[MS2] HfSeS in No. 8 (remark: doubtful: it includes the strain energy of another functional's geometry): ΔHf = -1.50 eV per atom
[LDA] zirconium nitride bromide in No. 166, atomically thin sheet, 2-layer stack: conduction-band effective mass = 0.59 m_0